DFT results

Calculations on Ga₄Al₂P₃As₃ [No. 115] with r2SCAN+D4 yield a reciprocal of the direction-averaged inverse hole effective mass of 0.226 m0.
With evGW0@r2SCAN, we obtain for PdPbF₆ [No. 148] (under biaxial strain of +1% in the (0001) plane) a computed lowest direct bandgap of 5.419 eV.
Calculations on Sc2HfTaO [P4/mmm] with DFT-PBEsol yield a bulk modulus of 136 GPa.
Calculations on Ga₇NAs₆ [No. 146] with DFT-r2SCAN yield a theoretical density of 5.464 g/cm³, an average nearest-neighbor distance ⟨dNN⟩ of 2.276 Å, a length of lattice vector a of 10.26 Å, a unit-cell edge length c of 9.520 Å and a mean first-shell distance at the Ga site of 2.323 Å.
Calculations on Ba2CoIr3Cu2 [Pm] with DFT-r2SCAN yield a density of electronic states g(E) within roughly 0.4 eV on either side of the Fermi level of 0.428 states/eV per atom, an electron spin polarization in an energy window around EF of -11.57 %, a frequency of the highest optical mode at Γ in the computed cell of 263.6 cm^-1, a maximum local spin moment of 1.939 Bohr magnetons and a mixing energy relative to BaIr₂Cu and BaCo₂Cu in the R3m structure of -61.34 meV/atom.
Calculations on YAlSi₂ [No. 164] with DFT (LDA) (remark: doubtful) yield a density of electronic states g(E) within roughly 0.2 eV on either side of the Fermi level of 0.294 states/eV per atom.
Calculations on Hf₅C₂Ge₂Sn [No. 160] with DFT-r2SCAN yield a ΔHf of -0.12 eV atom⁻¹.
With DFT-PBEsol, we obtain for YNiGe2 [Amm2] a density of electronic states g(E) within roughly 0.2 eV on either side of the Fermi level of 0.511 states/eV per atom and a mean Fermi speed of 3.647 10⁵ m/s.
Calculations on CaIn2Se4 [I422] with r2SCAN+D3(BJ)-ATM yield a frequency of the lowest Γ-point optical mode (negative values denote imaginary frequencies) of 24.86 cm^-1, an ε∞ (isotropic average) of 6.702, a n∞ (orientational average) of 2.589 and a Δn (ne − no) of 0.372.
Calculations on BaPtAl3 [I4mm] with DFT-PBEsol yield a density of electronic states g(E) within roughly 0.2 eV on either side of the Fermi level of 0.542 states/eV per atom, a VRH shear modulus G of 34.65 GPa, an E_Hill of 90.05 GPa, an elastic tensor component C11 of 119.1 GPa, an elastic tensor component C12 of 35.00 GPa and an elastic tensor component C13 of 61.75 GPa.
Calculations on ZrNi₆Al [No. 123] with EAM (force field) (remark: without LO-TO splitting) yield a highest phonon wavenumber at q = 0 (without LO–TO splitting) of 325 cm^-1.
Calculations on Mg₂AgInSe₄ [No. 121] (under biaxial strain of -0.75% in the (100) plane) with DFT-r2SCAN yield a unit-cell edge length c of 11.68 Å, a theoretical density of 4.509 g/cm³, an average nearest-neighbor distance ⟨dNN⟩ of 2.587 Å, a smallest first-neighbour distance of silver of 2.662 Å, a d_max from Ag to its first coordination shell of 2.662 Å and an out-of-plane strain normal to (100) of 1.040 %.